Formula; Symmetry; Case; Functional; Result; experiment
Li2NbO6Ta; R3; Na incorporated on the Li sublattice (site 1 of 2), 1/8 substitution; DFT (PBE); "lattice constant a 5.244 Å; lattice constant c 13.95 Å; mean distance from the doped site to its 6 nearest neighbours 2.338 Å; change in volume per atom 2.079 %"; -
AgAl3Cu4Pt2; Cm; -; DFT (PBE); "lattice constant a 12.17 Å; lattice constant b 4.202 Å; lattice constant c 7.034 Å; density 9.187 g/cm³; mean distance to the nearest neighbour 2.506 Å; β of the conventional cell 123.1 °"; -
GeBi2Sb2Te7; P-3m1; -; rev-vdW-DF2; "lattice constant a 4.346 Å; lattice constant c 23.84 Å"; -
alpha-OSn; P4/nmm; -; PBE+D3(BJ); "lattice constant a 3.838 Å; lattice constant c 4.746 Å; density 6.400 g/cm³; mean distance to the nearest neighbour 2.243 Å; mean spacing of the layers 4.746 Å"; a = 3.802, c = 4.836 Å (tetragonal), density = 6.25 g/cm³ (tetragonal, PbO (red) type)
AsIn2N; P3m1; Cd incorporated on the In sublattice (4-fold site), 12.5% Cd doping; DFT (PBE); "lattice constant a 3.858 Å; lattice constant c 6.794 Å; mean distance from the doped site to its nearest neighbour 2.189 Å; change in volume per atom -1.641 %"; -
LiS2Sc; R-3m; -; DFT (PBE); "lattice constant a 3.695 Å; lattice constant c 18.26 Å"; a = 3.687, c = 18.318 Å (α-NaFeO2 type)
WTe2; -; sheet; DFT-LDA; "lattice constant a 3.461 Å; height between the outermost atoms 3.597 Å"; -
15R-SZn; R3m; Au incorporated on the Zn sublattice (site 4 of 5), 20% Au doping; DFT (PBEsol); "lattice constant a 3.808 Å; lattice constant c 47.09 Å; mean distance from the doped site to its 4 nearest neighbours 2.396 Å; change in volume per atom 2.433 %"; -
O4SiSn; Cmmm; N incorporated on the O sublattice (4-fold site), 6.25% N doping; r2SCAN meta-GGA; "lattice constant a 6.266 Å; lattice constant b 6.454 Å; lattice constant c 2.959 Å; mean distance from the doped site to its 4 nearest neighbours 2.058 Å; change in volume per atom 0.930 %"; -
Ge2SbAuTe5; P3m1; -; DFT (PBE); "lattice constant a 4.248 Å; lattice constant c 16.09 Å; density 7.279 g/cm³; mean distance to the nearest neighbour 2.945 Å; shortest distance between two atoms 2.816 Å"; -
PdSe2; Pa-3; Cu incorporated on the Pd sublattice, 1/8 substitution; DFT (PBEsol); "lattice constant a 6.137 Å; mean distance from the doped site to its 6 nearest neighbours 2.546 Å; change in volume per atom -0.664 %"; -
orthorhombic ClNaO4; Cmcm; -; DFT (PBE); "lattice constant a 7.212 Å; lattice constant b 6.584 Å; density 2.377 g/cm³; mean distance to the nearest neighbour 1.624 Å; mean distance from Na to its 8 nearest neighbours 2.601 Å"; a = 6.49 Å (oC24, on the paper's own axes), density = 2.53 g/cm³ (anhydrous)